Simulation summary

amorphous gallium-zinc oxide (1:1 Ga:Zn), Ga atom (bonded to 4 O; 3.56 Å from the defect) at interstitial H (charge -1; as H on metal; nearest metals Ga at 1.6 Å, Ga at 2.2 Å, Ga at 3.0 Å, Zn at 3.1 Å and Zn at 3.3 Å) | r2SCAN (remark: not checked against measurements; a learned potential made the glass; usually not the lowest form at this charge; without the cell's charged background, about 0.2 eV higher per unit of positive charge; with the core hole its sign may differ) | initial-state Ga 1s binding-energy shift (relative to its element's mean in the defect-free film) 0.13 eV | initial-state Ga 1s binding-energy shift (relative to the same atom without the defect) -0.02 eV
amorphous WO3, OH coverage 4.1 nm⁻² (native WOx model), H2O adsorbed on a full inhibitor layer of butanethiol (bound by BuSH + OH* → C4H9S* + H2O; 4.1 per nm²), surface cell area 1.46 nm² | transition-state theory on rev-vdW-DF2//r2SCAN+rVV10 (remark: r2SCAN+rVV10 missed its lab check on layers' densities and losses; one patch of a glass that a learned potential made) | Arrhenius activation energy of molecular desorption (250 °C) 0.37 eV | log10 of the rate constant of molecular desorption in s⁻¹ (150 °C) 10.4 | log10 of the rate constant of molecular desorption in s⁻¹ (250 °C) 11.2 | log10 of the rate constant of molecular desorption in s⁻¹ (350 °C) 11.8 | log10 of the rate constant of molecular desorption in s⁻¹ (450 °C) 12.2
thiophene adsorbed on Si(100)-(2×1), with one OH and one H on each dimer, and every OH on the same side of the row, adsorbed as the whole molecule, 0.85 per square nanometre | ωB97M-V//r2SCAN+rVV10 (remark: not checked against measurements) | adsorption energy (negative if bound) -0.49 eV
uncovered Rh(111) surface, reaction AlMe3 → AlMe2* + Me* (dissociative adsorption), 0.99 nm² supercell | r2SCAN+rVV10 (remark: r2SCAN+rVV10's magnetism here may be an artefact) | Bader charge of the reacting Rh atom at the transition state -0.24 e | Bader charge of the reacting Al atom at the transition state 2.26 e | Bader charge of the reacting C atom at the transition state -0.29 e
gas-phase dissociative electron attachment e⁻ + tmeda → (CH3)2NCH2CH2N(CH2)CH3 + H⁻, parent molecule: tetramethylethylenediamine | B2GP-PLYP-D3(BJ)//ωB97X-D3(BJ) (remark: not checked against measurements) | thermochemical threshold energy at 0 K 3.27 eV
a-InGaZnO4 surface, OH coverage 6.9 nm⁻², reaction O-Hf(NMe2)3* + H2O → O-Hf(NMe2)2(OH)* + HNMe2 (co-reactant's ligand exchange; following O-H* + Hf(NMe2)4 → O-Hf(NMe2)3* + HNMe2; the grafted Hf is bonded to one O and one OH of the surface), 1.16 nm² supercell | RPBE//r2SCAN+rVV10 (remark: r2SCAN+rVV10 missed its lab check on barriers; a barrierless path may exist; a higher saddle may lie on the way; one patch of a glass that a learned potential made; other bonds change too; the saddle covers only a later part of the step) | activation barrier (from the start of the path) -0.03 eV | transition-state energy (relative to the separated reactants) -0.05 eV | reverse barrier (from the adsorbed products) 0.77 eV | overall barrier (largest rise from any state to a later one, desorption included) 0.67 eV
TiH(N(CH3)2)2Cl adsorbed on Al-terminated γ-TiAl(110) | r2SCAN+rVV10//rev-vdW-DF2 (remark: the same calculation in rev-vdW-DF2 missed its lab check; the slab's lower magnetic state isn't used) | formation energy (against Ti(s), CH4(g), NH3(g), HCl(g) and H2(g)) -1.06 eV
helium–krypton neutral-atom pair in isolation, lowest electronic state found, head-on collision, vs. center-of-mass energy | scalar-relativistic MP2 (remark: the same calculation in r2SCAN missed its lab check on noble gases' repulsion below 80 eV) | distance of closest approach (at 1 eV) 1.987 Å | distance of closest approach (at 3 eV) 1.675 Å | distance of closest approach (at 10 eV) 1.308 Å | distance of closest approach (at 100 eV) 0.631 Å | distance of closest approach (at 300 eV) 0.4199 Å | distance of closest approach (at 1000 eV) 0.2413 Å